Calculated properties

We ran r²SCAN on Ti3Ga in I4/mmm and found that its density ρ is 5.456 g/cm^3, its average nearest-neighbor distance is 2.757 angstrom, its lattice parameter a is 3.898 angstrom, its lattice parameter c is 8.544 angstrom and its average of the 12 shortest interatomic distances from the Ga site is 2.847 angstrom.

When Au3Cd2 in I4/mmm is calculated with r²SCAN, the density ρ is 14.62 g/cm^3, the average nearest-neighbor distance is 2.888 angstrom, the lattice parameter a is 3.212 angstrom, the lattice parameter c is 17.97 angstrom and the average of the 12 shortest interatomic distances from the Cd site is 3.002 angstrom.

When MgPbCdO2ICl in Cm, no. 8 is calculated with r²SCAN, the density ρ is 5.838 g/cm^3, the average nearest-neighbor distance is 2.322 angstrom, the lattice parameter a is 12.62 angstrom, the lattice constant b is 3.853 angstrom, the lattice parameter c is 7.338 angstrom and the lattice angle β of the conventional cell is 120.9 °.

We ran HSE on SrLa2O2F4 in I4/mmm, no. 139 and found that its density ρ is 5.876 g/cm^3, its average nearest-neighbor distance is 2.354 angstrom, its lattice parameter a is 3.797 angstrom, its lattice parameter c is 18.56 angstrom and its average of the 9 shortest interatomic distances from the O site is 2.799 angstrom.

When TiNi4Ga in Cmmm, no. 65 is calculated with r²SCAN, the density ρ is 7.861 g/cm^3, the average nearest-neighbor distance is 2.390 angstrom, the lattice parameter a is 4.676 angstrom, the lattice constant b is 7.965 angstrom, the lattice parameter c is 3.997 angstrom and the average of the 18 shortest interatomic distances from the Ti site is 2.933 angstrom.

We ran r2SCAN+rVV10 on ZrPt2S4Se2 in Cm, no. 8 and found that its density ρ is 6.571 g/cm^3, its average nearest-neighbor distance is 2.438 angstrom, its lattice parameter a is 11.96 angstrom, its lattice constant b is 3.625 angstrom, its lattice parameter c is 10.02 angstrom and its lattice angle β of the conventional cell is 116.7 °.

We ran r²SCAN on Al6WO12 in R-3, no. 148 and found that its density ρ is 5.194 g/cm^3, its average nearest-neighbor distance is 1.865 angstrom, its lattice parameter a is 8.604 angstrom, its lattice parameter c is 8.044 angstrom and its average of the 6 shortest interatomic distances from the Al site is 1.936 angstrom.

When TaNb6Zn in Pm-3 is calculated with r²SCAN, the density ρ is 9.398 g/cm^3, the average nearest-neighbor distance is 2.676 angstrom, the lattice parameter a is 5.217 angstrom and the average of the 12 shortest interatomic distances from the Zn site is 2.919 angstrom.

When MgBeSe2 in Pmc21, no. 26 is calculated with r²SCAN, the density ρ is 3.700 g/cm^3, the average nearest-neighbor distance is 2.328 angstrom, the average distance between Mg and its 4 nearest neighbours is 2.551 angstrom and the average distance between Be and its 4 nearest neighbours is 2.276 angstrom.

When ordered Ba4GeAs0.5P0.5 in I4/mmm, no. 139 is calculated with r²SCAN, the density ρ is 4.555 g/cm^3, the average nearest-neighbor distance is 3.393 angstrom, the lattice parameter a is 7.904 angstrom, the lattice parameter c is 15.75 angstrom, the average distance between P and its 8 nearest neighbours is 3.380 angstrom and the average distance between As and its 8 nearest neighbours is 3.425 angstrom.

When RuPtCoNi5 in P4/mmm, no. 123 is calculated with r²SCAN, the density ρ is 11.41 g/cm^3, the average nearest-neighbor distance is 2.538 angstrom, the lattice parameter a is 3.603 angstrom, the lattice parameter c is 7.272 angstrom and the average of the 12 shortest interatomic distances from the Ru site is 2.539 angstrom.

When YIn2Cu3O6 in C2/m, no. 12 is calculated with r²SCAN, the density ρ is 5.882 g/cm^3, the average nearest-neighbor distance is 1.920 angstrom, the lattice parameter a is 5.859 angstrom, the lattice constant b is 10.15 angstrom, the lattice parameter c is 6.072 angstrom and the lattice angle β of the conventional cell is 108.8 °.

We ran r²SCAN on MgMnO3 ilmenite (remark: not the ground state) and found that its density ρ is 4.392 g/cm^3, its average nearest-neighbor distance is 1.913 angstrom, its lattice parameter a is 4.931 angstrom, its lattice parameter c is 13.71 angstrom and its average of the 6 shortest interatomic distances from the Mg site is 2.090 angstrom. When it is measured, a = 4.945, c = 13.73 Å (ilmenite, 298 K).

We ran r²SCAN on MgSbS2I in C2/m, no. 12 and found that its density ρ is 4.330 g/cm^3, its average nearest-neighbor distance is 2.594 angstrom, its lattice parameter a is 13.19 angstrom, its lattice constant b is 3.949 angstrom, its lattice parameter c is 9.939 angstrom and its lattice angle β of the conventional cell is 92.78 °.

We ran HSE on Rb2AsF5 in I4mm, no. 107 and found that its density ρ is 3.488 g/cm^3, its average nearest-neighbor distance is 2.162 angstrom, its lattice parameter a is 6.422 angstrom, its lattice parameter c is 7.869 angstrom and its average of the 10 shortest interatomic distances from the Rb site is 3.064 angstrom.

When β-NbH is calculated with r²SCAN, the density ρ is 7.519 g/cm^3, the average nearest-neighbor distance is 1.931 angstrom, the lattice parameter a is 3.502 angstrom, the lattice constant b is 4.837 angstrom, the lattice parameter c is 4.897 angstrom and the average of the 4 shortest interatomic distances from the Nb site is 1.931 angstrom. Measurements on NbH (phase not stated) find a density of 7.6 g/cm³.

When Mg2Hg4Se3S3 in P1, no. 1 is calculated with r²SCAN, the density ρ is 6.177 g/cm^3, the average nearest-neighbor distance is 2.521 angstrom, the lattice parameter a is 6.896 angstrom, the lattice constant b is 7.292 angstrom, the lattice parameter c is 7.296 angstrom and the average of the 4 shortest interatomic distances from the Mg site is 2.498 angstrom.

When Ca2VI6 in P-31m, no. 162 is calculated with HSE06+D3, the density ρ is 4.186 g/cm^3, the average nearest-neighbor distance is 2.946 angstrom, the lattice parameter a is 7.573 angstrom, the lattice parameter c is 7.128 angstrom and the average distance between Ca and its 6 nearest neighbours is 3.125 angstrom.

When Cs3OI in Pm-3m, no. 221 is calculated with HSE, the density ρ is 4.399 g/cm^3, the average nearest-neighbor distance is 3.189 angstrom, the lattice parameter a is 5.891 angstrom and the average distance between Cs and its 2 nearest neighbours is 2.945 angstrom.

We ran r2SCAN+rVV10 on B3N2As in R32 and found that its density ρ is 2.834 g/cm^3, its average nearest-neighbor distance is 1.548 angstrom, its lattice parameter a is 4.418 angstrom, its lattice parameter c is 28.16 angstrom and its average of the 3 shortest interatomic distances from the As site is 2.016 angstrom.

We ran r2SCAN+D3(BJ) on TaPt2Se2S3Te in Cm, no. 8 and found that its density ρ is 8.250 g/cm^3, its average nearest-neighbor distance is 2.439 angstrom, its lattice parameter a is 13.18 angstrom, its lattice constant b is 3.563 angstrom, its lattice parameter c is 8.450 angstrom and its lattice angle β of the conventional cell is 104.9 °.

When AgLaRu2Ge2 in P4mm, no. 99 is calculated with r²SCAN, the density ρ is 8.460 g/cm^3, the average nearest-neighbor distance is 2.617 angstrom, the lattice parameter a is 4.278 angstrom, the lattice parameter c is 6.372 angstrom and the average of the 10 shortest interatomic distances from the Ag site is 3.130 angstrom.

When Mo6GaSb in Pm-3, no. 200 is calculated with r²SCAN, the density ρ is 10.09 g/cm^3, the average nearest-neighbor distance is 2.541 angstrom, the lattice parameter a is 5.017 angstrom and the average of the 14 shortest interatomic distances from the Mo site is 2.915 angstrom.

When Ru5CoAl6 in P4/mmm, no. 123 is calculated with r²SCAN, the density ρ is 7.744 g/cm^3, the average nearest-neighbor distance is 2.559 angstrom, the lattice parameter a is 2.962 angstrom, the lattice parameter c is 17.75 angstrom and the average of the 14 shortest interatomic distances from the Co site is 2.696 angstrom.